Simulation summary

SrZnCoF₆ (P3̄1c, no. 163) was studied in r2SCAN+U, where its modulus of the zinc nuclear quadrupole coupling e²Qq/h equals 3.18 MHz, its Zn NQR frequency ν_NQR (highest line) equals 0.954 MHz, its EFG tensor eigenvalue V_zz for Co equals 9.77 ×10²¹ V/m², its η of the EFG at Co equals 0.00, its modulus of the cobalt nuclear quadrupole coupling e²Qq/h equals 99.3 MHz and its Co NQR frequency ν_NQR (highest line) equals 21.3 MHz. Within r²SCAN, CaNi₂SiP (I4mm, no. 107) is found to have a modulus of the nickel nuclear quadrupole coupling e²Qq/h of 4.17 MHz, a Ni NQR frequency ν_NQR (highest line) of 2.10 MHz, an EFG tensor eigenvalue V_zz for Si of 2.91 ×10²¹ V/m², a η of the EFG at Si of 0.00, an EFG tensor eigenvalue V_zz for P of 4.13 ×10²¹ V/m² and a η of the EFG at P of 0.00. Within r²SCAN, Cu₂Cr₃TaS₈ (Pmna, no. 53) is found to have a modulus of the tantalum nuclear quadrupole coupling e²Qq/h of 224 MHz and a Ta NQR frequency ν_NQR (highest line) of 44.1 MHz. Within r²SCAN, Gd₃Mg₂Au₃In (Amm2, no. 38) is found to have a modulus of the indium nuclear quadrupole coupling e²Qq/h of 117 MHz and an In NQR frequency ν_NQR (highest line) of 19.0 MHz. Within r2SCAN+rVV10, PdGeTe₄ (Cmc2₁, no. 36) is found to have a modulus of the germanium nuclear quadrupole coupling e²Qq/h of 48.3 MHz and a Ge NQR frequency ν_NQR (highest line) of 7.99 MHz. Ta₂BP (P6₃/mmc, no. 194) was studied in r²SCAN, where its modulus of the boron nuclear quadrupole coupling e²Qq/h equals 0.203 MHz, its B NQR frequency ν_NQR (highest line) equals 0.101 MHz, its EFG tensor eigenvalue V_zz for P equals -0.60 ×10²¹ V/m² and its η of the EFG at P equals 0.00. BaSrIrSi (R3m) was studied in r2SCAN+rVV10, where its modulus of the strontium nuclear quadrupole coupling e²Qq/h equals 26.0 MHz, its Sr NQR frequency ν_NQR (highest line) equals 4.34 MHz, its EFG tensor eigenvalue V_zz for Si equals 4.02 ×10²¹ V/m² and its η of the EFG at Si equals 0.00. Within r²SCAN, La₂NiGe (Pnma, no. 62) is found to have a modulus of the germanium nuclear quadrupole coupling e²Qq/h of 11.7 MHz and a Ge NQR frequency ν_NQR (highest line) of 1.95 MHz.